First-principles data

When a neutral Pd-on-Fe antisite (Pd<sub>Fe</sub>) (next to 3 Fe, 8 Ni and 1 Pd) in Fe<sub>4</sub>PdNi<sub>7</sub> intermetallic [P-1, triclinic] (24-atom cell) is calculated with OFR2, the density of states within about 0.4 eV of the Fermi level is 0.927 states/eV per atom, the spin polarisation near the Fermi level is -62.31 %, the net spin moment of the cell is 30.07 μB and the largest spin moment on one atom is 2.894 μB.
When a neutral missing P atom (V<sub>P</sub>) in strontium platinum phosphide (SrPt<sub>3</sub>P) [Pm, monoclinic] (30-atom cell) is calculated with r2SCAN, the density of states within about 0.4 eV of the Fermi level is 0.357 states/eV per atom.
When AlLa<sub>4</sub>SbSeS [P-1, triclinic] is calculated with PBEsol, the density of states within about 0.4 eV of the Fermi level is 0.613 states/eV per atom and the energy of mixing from La4AlSbSe2 and La4AlSbS2 in the P2/m structure is 4.751 meV/atom.
When a neutral Zn interstitial in BaZnGa [Pnma] (24-atom cell) is calculated with LDA, the density of states within about 0.4 eV of the Fermi level is 0.556 states/eV per atom.
When V10Mn [C2/m] is calculated with r2SCAN+rVV10, the density of states within about 0.4 eV of the Fermi level is 1.352 states/eV per atom.
We ran HSE06+D3(BJ) on a substitutional P impurity at the Te site (P<sub>Te</sub>) (site 2 of 2) in Pt<sub>5</sub>Se<sub>6</sub>Te<sub>4</sub> [P-3m1, trigonal] (1 in 12) and found that its density of states within about 0.4 eV of the Fermi level is 0.238 states/eV per atom.
We ran r2SCAN on Zr<sub>4</sub>FeAg intermetallic [P4/mcc, tetragonal] and found that its density of states within about 0.4 eV of the Fermi level is 1.065 states/eV per atom.
When a neutral Sc interstitial in Sc5Sb4Bi [Immm] (30-atom cell) is calculated with r2SCAN+SOC, the density of states within about 0.4 eV of the Fermi level is 0.392 states/eV per atom.
When a neutral missing Ca atom (V<sub>Ca</sub>) in calcium platinum tin silicide (Ca<sub>2</sub>Pt<sub>4</sub>SnSi<sub>3</sub>) [P-4m2, tetragonal] (30-atom cell) is calculated with r2SCAN, the density of states within about 0.4 eV of the Fermi level is 0.433 states/eV per atom.
We ran r2SCAN on a neutral Ru-on-Rh antisite in RuRh2Ga3 [P4/mmm] (24-atom cell) and found that its density of states within about 0.4 eV of the Fermi level is 0.343 states/eV per atom.
When NiAuSn<sub>4</sub> intermetallic [P4/mmm, tetragonal] is calculated with vdW-DF-C09, the density of states within about 0.4 eV of the Fermi level is 0.466 states/eV per atom.
When Ag substituting for Rh in RhPdZnAl [P4mm] (1 in 8) is calculated with PBEsol, the density of states within about 0.4 eV of the Fermi level is 0.365 states/eV per atom.